First-principles data

180° domain wall on the (10-10) plane in wurtzite GaN, IDB* (zigzag) inversion domain wall, biaxial strain -1% normal to the polar axis by r²SCAN+rVV10 (remark: this method missed its lab check) -> excess thickness due to the domain wall 4 pm